Computed values

At the r²SCAN+rVV10 level, the (10-17) surface of Y8C3O (R-3m) (ending in 2 Y over 2 Y, 2 C and 2 Y and, on the other side, ending in 2 Y over 2 Y, CO and 2 Y) shows a mean surface energy of 1.58 J/m² and a mean tensile surface stress averaged over directions of 1.3 N/m.

According to DFT (r2SCAN), Zn on In's site next to a vacancy of In in bixbyite In2O3 (Ia-3) (remark: the host may rearrange around Zn_In–v_In(0)) has a transition level above valence band (0/-1) of 0.95 eV.